Calculated properties

r2SCAN run on MgCuNaS₂ (space group No. 13) finished: closest Cu–S contact distance = 2.13 Å, closest Mg–S contact distance = 2.49 Å, closest Na–S contact distance = 2.82 Å
r2SCAN+rVV10 run on Au₄BrCl₃ (space group No. 35) finished: closest Au–Cl contact distance = 2.33 Å, closest Au–Br contact distance = 2.46 Å
r2SCAN run on FeNb₆P₂ (space group No. 189) finished: closest Nb–Fe contact distance = 2.45 Å, closest Nb–P contact distance = 2.63 Å
r2SCAN run on Au8Zn3Al2 (space group Cmmm) finished: closest Au–Al contact distance = 2.62 Å, closest Au–Zn contact distance = 2.65 Å